Simulation summary

Crystal; Space group; Functional; Resistivity at 300 K of a square wire 8 nm wide in r2SCAN [μΩ cm]
intermetallic Zr2Zn; I4/mmm; r2SCAN; 58.1
Sc2Zr3N4 (scandium zirconium nitride); C2/m; r2SCAN; 44.2
In3Te2 (indium telluride); R-3m; r2SCAN; 47.4
intermetallic Sr2Pt2Cu; Immm; r2SCAN; 21.1
Ca2Cu2Si3; Cmcm; r2SCAN; 31.8
Sc3Ni2; I4/mmm; r2SCAN; 30.3
intermetallic Sc6Ru5Ag; P-3m1; r2SCAN; 20.9